Calculated properties

| Compound | Symmetry | Functional | Remark | Result |
|---|---|---|---|---|
| K2CrO3 (potassium chromium oxide) | Cmc21 | r2SCAN+U | the magnetic order is undecided | largest atomic magnetic moment 1.52 μB; magnetic polarization J 0.21 T; ferromagnetic stabilization energy relative to the lowest competing magnetic order 0.1 meV per magnetic atom |
| CsNi2F6 (cesium nickel fluoride) | Imma | r2SCAN+U | - | total magnetic moment per atom 0.56 μB per atom |